1. triclinic tantalum niobium tungsten carbide Ta2NbW3C5 (P1, triclinic): revPBE (remark: doubtful: it includes the strain energy of another functional's geometry) energy of mixing ΔE_mix (reference states: Nb3W3C5 and Ta3W3C5, both in space group Cm) -2.499 meV/atom